| formula | case | method | remark | quadrupole coupling C_Q of ¹⁷O [MHz] |
|---|---|---|---|---|
| amorphous In-Ga-Zn oxide (In:Ga:Zn = 2:2:1) | O atom (bonded to 2 In and 1 Zn; 2.53 Å from the defect) at interstitial H (charge -1; as H on metal; nearest metals In at 1.9 Å, In at 2.0 Å, In at 2.2 Å, Zn at 2.9 Å and Ga at 3.2 Å) | HSE06 on r²SCAN geometries | such values missed their lab check; a learned potential made the glass; usually not the lowest form at this charge | 5.56 |